Computed values

| Compound | Case | Method | Remark | O 1s core-level binding energy shift relative to the O average in the defect-free film [eV] |
|---|---|---|---|---|
| amorphous InGaZnO4 (cooled at 270 K/ps) | O atom (neighbours Ga at 2.04 Å (which has 5 O), In at 2.08 Å (5 O), Zn at 2.17 Å (5 O), In at 2.21 Å (5 O); 3.84 Å from the defect) at an O vacancy holding one H (charge +1; as H on metal; the missing O was bonded to 2 In and 1 Ga; nearest metals Ga at 1.9 Å, In at 2.3 Å, In at 2.6 Å, Zn at 2.8 Å and In at 3.1 Å) | r2SCAN ΔSCF | not checked against measurements; a learned potential made the glass; without the cell's charged background, about 0.2 eV higher per unit of positive charge | -0.03 |